Task: estimate the r2SCAN+rVV10 result for a 4-atom Mg cluster on TiN(111) terminated by a complete F layer at the positions of the next N layer (lowest flat-lying form) (remark: an idealized termination).
Answer: shortest Mg-Mg distance within the cluster 2.97 Å, shortest distance to a surface F atom 2.10 Å, net Hirshfeld spin moment on the cluster 0.0 μB and adhesion energy against the free cluster frozen in this shape (positive if bound) 2.30 eV